{"compound": "ordered CdSe0.25S0.75", "space_group": "Cmmm, #65", "method": "r2SCAN meta-GGA", "computed direct gap Eg,dir [eV]": 0.371}
{"compound": "Mg-Zr-Mo compound MgZr2Mo", "space_group": "P4/mmm, #123", "system": "[001] axis strained uniaxially by +1.5%", "method": "DFT-LDA", "density of states within about 0.2 eV of the Fermi energy [states/eV per atom]": 1.010, "average Fermi velocity [10⁵ m/s]": 3.037}
{"compound": "Ag2Co2TiSe6 (silver cobalt titanium selenide)", "space_group": "P-31m, #162", "method": "PBEsol+DMFT", "computed bandgap energy [eV]": 0.00}
{"compound": "Ta-Co compound Ta4Co", "space_group": "I4/m, #87", "method": "MACE-MPA-0 (machine-learned potential)", "lowest zone-center optical phonon frequency (negative if imaginary) [1/cm]": 88.63}